First-principles data

Task: estimate the DFT (PBEsol) result for rhombohedral Mn2CoMoO6 (manganese cobalt molybdenum oxide) [R3, #146].
Answer: lowest optical phonon at the zone centre (negative if imaginary) 170.3 cm⁻¹

Q: What does r2SCAN+D3(BJ)-ATM give for monoclinic Y4N2BrCl5 [Cm, #8]?
A: The volume is 22.7 Å³/atom.